Simulation summary

Hf2Ti3N5 (C2/m), C substituting for N (site 1 of 3), 1 in 15; MACE-MPA-0 (machine-learned potential); substitution energy 1.42 eV
beta-silicon nitride (0001) surface, 7.3-Å-thick slab; HSE; electron affinity 3.42 eV [experiment: Si3N4 (amorphous): electron affinity 2 eV]
ordered MgS0.8Te0.2 (R-3m, rhombohedral); GGA-PBE; density of states within about 0.2 eV of the Fermi level 0.038 states/eV per atom
Rb3BrI2 (P4/mmm); vdW-DF-C09 (remark: doubtful: it includes the strain energy of another functional's geometry); energy of formation -2.07 eV per atom
ScGa3O6 (Cm, monoclinic); GGA-PBEsol; mean distance from Ga to its 4 nearest neighbours 1.944 Å
HfGe3Si4O16 (P1, triclinic); PBE0; computed band gap 7.08 eV
MgSnP2 (110) surface (I-42d, tetragonal), 8.4-Å-thick slab; GGA-PBE; mean distance to the nearest neighbour 2.500 Å; distance between the film's outermost nuclei 6.924 Å; shortest distance between two atoms 2.416 Å
cubic KBH4 (F-43m), (110) surface, 7.1 Å film; GGA-PBE; ionization potential 6.34 eV